We ran r2SCAN on a sheet of NbSSe in P63mc (3 layers) and found that its density of states at the Fermi level is 0.958 states/eV per atom.
When the Mn-Pt compound Mn3Pt in #194 is calculated with LDA, the density of states at the Fermi level is 0.481 states/eV per atom.
We ran WC on a (111)-oriented surface of fcc Co (10.0 Å slab) and found that its density of states at the Fermi level is 1.385 states/eV per atom, its spin polarisation of the electronic states near the Fermi level is -77.49 % and its largest single-site spin moment (m_max) is 1.773 μB.
When ZrTi2N3 in Immm is calculated with r2SCAN, the density of states at the Fermi level is 0.413 states/eV per atom.
We ran LDA on a (110)-oriented surface of C11b MoSi2 (6.8 Å slab) and found that its density of states at the Fermi level is 0.549 states/eV per atom.
When a (010)-oriented surface of tantalum titanium silicide (TaTiSi2) in #26 (5.0 Å slab) is calculated with r2SCAN+SOC, the density of states at the Fermi level is 0.942 states/eV per atom.
We ran PBE on titanium silicide (TiSi2) in #71 and found that its density of states at the Fermi level is 0.466 states/eV per atom and its average electron speed at the Fermi level is 6.083 10⁵ m/s.
When a (110)-oriented surface of GeSe2 in #205 (7.2 Å slab) is calculated with PBEsol, the density of states at the Fermi level is 0.350 states/eV per atom.
We ran LDA on PtPBr in #156 and found that its density of states at the Fermi level is 0.105 states/eV per atom.
We ran LDA on a (100)-oriented surface of MnP-type NiSi (7.6 Å slab) and found that its density of states at the Fermi level is 0.571 states/eV per atom.
When CoB in Pnma is calculated with LDA, the density of states at the Fermi level is 0.104 states/eV per atom.
When the Mn-Co compound MnCo2 in #164 is calculated with WC, the density of states at the Fermi level is 1.540 states/eV per atom and the average electron speed at the Fermi level is 2.933 10⁵ m/s.
We ran PBEsol on the (001) surface of BaSi in Cmcm (16.4 Å film) and found that its density of states at the Fermi level is 0.420 states/eV per atom.
We ran PBE on the Cd-In compound CdIn3 in #194 (remark: doubtful) and found that its density of states at the Fermi level is 0.437 states/eV per atom.
We ran PBE on a (110)-oriented surface of hafnium iron selenide (HfFeSe) in #216 (8.1 Å slab) (remark: doubtful) and found that its density of states at the Fermi level is 0.399 states/eV per atom.
We ran PBEsol on a (110)-oriented surface of Au-Cu-Al compound AuCuAl4 in #67 (8.8 Å slab) (remark: doubtful) and found that its density of states at the Fermi level is 0.299 states/eV per atom.
We ran r2SCAN+D3(BJ)-ATM on WGeSi in #107 and found that its density of states at the Fermi level is 0.075 states/eV per atom.
When the Ru-Cu-Al compound RuCuAl2 in #123 is calculated with LDA, the density of states at the Fermi level is 0.308 states/eV per atom and the average electron speed at the Fermi level is 6.541 10⁵ m/s.
When a (001)-oriented surface of Cr3S4-type Co3Se4 (10.6 Å slab) is calculated with LDA, the density of states at the Fermi level is 0.971 states/eV per atom and the largest single-site spin moment (m_max) is 0.006 μB.
We ran PBE on a (001)-oriented surface of fcc Ni (5.3 Å slab) (remark: doubtful) and found that its density of states at the Fermi level is 1.687 states/eV per atom.
We ran PBE+D3(BJ) on a sheet of TaMoSe4 in Cm (2 layers) and found that its density of states at the Fermi level is 0.583 states/eV per atom.
When a (100)-oriented surface of Lu-Zr-Au compound LuZrAu4 in #12 (8.9 Å slab) is calculated with r2SCAN (remark: doubtful), the density of states at the Fermi level is 0.795 states/eV per atom.
We ran PBE on the (111) surface of fluorite-type CoSi2 in Fm-3m (9.3 Å film) and found that its density of states at the Fermi level is 0.703 states/eV per atom.
We ran PBEsol on a (110)-oriented surface of yttrium indium nitride (YInN2) in #123 (7.2 Å slab) (remark: doubtful: the k-mesh, or the interpolation on it, may be too coarse) and found that its density of states at the Fermi level is 0.079 states/eV per atom.